Crystal, Symmetry, System, Theory, Result
InTaO4, Cmmm, "Sn substituting for In, under +2% of biaxial strain in the (100) plane ({110} on the underlying tetragonal axes), 1 in 4", GGA-PBE, lattice constant a 6.801 Å; lattice constant b 7.239 Å; lattice constant c 3.229 Å; mean distance from the doped site to its 6 nearest neighbours 2.188 Å; change in volume per atom 0.283 %
MgZn3O4, P3m1, "Ag_Mg, 1 in 4", GGA-PBEsol, lattice constant a 3.251 Å; lattice constant c 10.53 Å; mean distance from the doped site to its 4 nearest neighbours 2.182 Å; change in volume per atom 1.657 %